First-principles data

DFT-LDA run on ordered MoAs0.5P0.5 (Pmn21), (100)-oriented surface, 9.9-Å-thick slab finished: density of electronic states g(E) within roughly 0.2 eV on either side of the Fermi level = 0.660 states/eV per atom
HSE06 hybrid DFT run on Al3Ga2P5 (I-4m2) finished: computed band-gap energy = 2.3 eV